Within PET-MAD-S 1.6 (machine-learned potential), rhombohedral InGa3Sb2As2 (R3m, No. 160) is found to have a K0 of 54 GPa.
Mg6NPSb2 (Fm-3m) was studied in SevenNet-l3i5 (machine-learned potential), where its K0 equals 53 GPa.